First-principles data

At the HISS level, the (101) surface of AgPbSeF (space group P4/nmm) (11.2 Å film) shows an electron affinity of 3.7 eV.
At the AM05 level, the (101) TaCaGe surface (space group P4/nmm) (thickness t = 10.8 Å) (remark: doubtful: it includes the strain energy of another functional's geometry) shows a surface energy of 1.8 J/m².